Computed values

1. diamond cubic silicon, interstitial iron paired with interstitial hydrogen, charge +2, Cs symmetry, atom: the defect's H, with 2 Si as neighbours: r²SCAN (remark: further local modes may be missing) bond angle Si-H-Si 169 degrees